DFT results

| compound | case | functional | remark | result |
|---|---|---|---|---|
| α-cristobalite SiO2(101) with 4.9 Si-H per nm² | etch step (*O)3SiH + HF(g) + NH3(g) → (*O)3SiF + H2(g) + NH3(g) (HF replacing H, with NH3 as the proton's relay), cell area 1.63 nm² | r2SCAN+rVV10 | - | zero-point correction to the co-adsorption energy of both molecules before reaction 0.15 eV; zero-point correction to the reaction energy (from the separated reactants to the separated products) -0.14 eV |
| substrate-free HfO₂ film with a thickness of 6 cation layers, cut parallel to the (001) plane of the polar Pca21 crystal | polar axis c, 1×2 cell, with 2 × (OH⁻ added on the positive face and H⁺ added on the negative face), doped with 1 N for O and 1 F for O per 52 Å² cell, dopants in the outermost cation layer at the polarization's positive face | one-shot HSE06 on r2SCAN+rVV10 orbitals and geometries | not checked against measurements; includes a lasting rearrangement of the host | solution energy (taking up HF and NH3 and giving off H2O) 0.596 eV per N |